First-principles data

Within DFT (r2SCAN), GaMn₂C (R3m) is found to have a formation energy of -0.14 eV per atom. CaKAsCl₆ (P312) was studied in r2SCAN+rVV10, where its formation energy equals -1.80 eV per atom.